With DFT (r2SCAN), we obtain for the recoil ejection of SiH from the surface of α-cristobalite SiO2(101) with 4.9 Si-H per nm² (1.63 nm² cell, 0 K, initial velocity along the outward normal given to the whole SiH unit, which is anchored by 3 Si-O bonds and whose Si sits 1.35 Å below the top atom) a mean length of its Si-O bonds to the surface (before the kick) of 1.62 Å, a Si-H bond length within the group (before the kick) of 1.47 Å, a summed Bader atomic charges of the moiety before the momentum kick of 2.44 e, a Bader charge on the kicked Si atom before the kick of 3.09 e and an avg. Bader charge (bonded O neighbors, pre-kick) of -1.62 e.